Crystal	Space group	System	Theory	Remark	Result
silicon	-	substitutional sulfur dopant neighboring a substitutional gold dopant, net spin 2 μB at charge +1 and 1 μB at charge 0	HISS	the spin is unsure; such values missed their lab check	relaxation energy in charge state +1, from the equilibrium geometry of charge state 0 0.19 eV; Huang–Rhys factor in charge state +1, starting from the geometry of charge state 0 12; effective vibrational energy ħΩ of the charge +1 state along the +1/0 configuration coordinate 16 meV; relaxation energy in charge state 0, from the equilibrium geometry of charge state +1 0.17 eV; Huang–Rhys factor in charge state 0, starting from the geometry of charge state +1 11; effective vibrational energy ħΩ of the charge 0 state along the +1/0 configuration coordinate 15 meV
fluorinated C-type Y$_2$O$_3$(111), 9.3 F per nm²	-	etch step *YF3 + HF(g) → *YF3-F + H (on 1 O), where F is shared with Y (HF splitting its H-F bond), 1.94 nm² cell	r2SCAN+rVV10	the surface has many forms, and lower ones may exist; charges from the smooth valence density	total Bader charge of the gas-derived atoms at the transition state -0.06 e; total Bader charge Q of the gas-derived atoms in the adsorbed-product structure -0.15 e
the gas-phase dissociative ionization e⁻ + SbCl3(thf) → SbCl2(thf)⁺ + Cl + 2 e⁻	-	thf: tetrahydrofuran	CCSD(T)//ωB97X-D3(BJ)	not checked against measurements	thermochemical threshold E$_{th}$(0 K) 9.78 eV
ordered Hf$_{0.5}$Zr$_{0.5}$O$_2$	Pc	yttrium replacing zirconium, polar orthorhombic phase, Hf and Zr in alternate (001) planes, charge 0, spin 1/2, about C1 symmetry, nucleus: Y with 7 O at 2.15 to 2.38 Å, part of the defect, 2.38 Å from the atom with the most spin	HSE06 hybrid DFT	a lower, rearranged state exists; the isotropic part lacks core polarization	⁸⁹Y principal hyperfine coupling constant (smallest in magnitude) 0.17 MHz; ⁸⁹Y HFC principal value (middle in magnitude) 1.73 MHz; ⁸⁹Y hyperfine A-tensor eigenvalue of largest magnitude 1.84 MHz
bare β-Ga2O3(010)	-	surface O atom (bonded to 2 Ga, and to W of the adsorbate; 0.2 Å below the adsorbate-free surface's top heavy atom) beside reacted WF6 (split into F5W (on Ga and O) and F (on Ga)), coverage 0.73 per nm²	r2SCAN+rVV10	the surface is metastable, as it has a lower form; other products may be lower	shortest O-Ga bond distance 1.89 Å; longest O–Ga bond length 1.90 Å; length of the O-W bond to the adsorbed species 1.97 Å
YAG (YAG)	Ia-3d	rhodium replacing aluminum, on the 16a site with 6 O neighbours at a mean 1.92 Å	G0W0 from r2SCAN + r2SCAN relaxation energies	less sure for a partly filled d or f shell; the host's gap may be too narrow; not converged with the cell's size; not checked against measurements	charge-state transition level (0/1+) referenced to the VBM 2.48 eV; charge-state transition level (1-/0) referenced to the VBM 5.61 eV
Al(111) (clean surface)	-	ordered monolayer of the thiol C11H24S (R-SH → RS* + ½ H2, R = undecyl), 3.63 molecules per nm², 1 per cell	rev-vdW-DF2	-	gauche defect count of the molecular tails 0 per cell; ⟨N$_{bonds}$⟩ (molecule–surface) 2 per molecule; average adsorbate–substrate bond length d(S–Al) 2.45 Å
aluminum nitride	-	native nitrogen interstitial neighboring yttrium replacing aluminum, charge +2, spin 1/2, about C1 symmetry, nucleus: Al with 5 N at 1.86 to 2.14 Å and 2 Al at 2.61 to 2.62 Å, 1.88 Å from the atom with the most spin	PBEsol on HSE06 geometries	the isotropic part lacks core polarization	²⁷Al Fermi contact coupling A$_{iso}$ 8.43 MHz; b(²⁷Al) = (A$_∥$ − A$_{iso}$)/2 3.89 MHz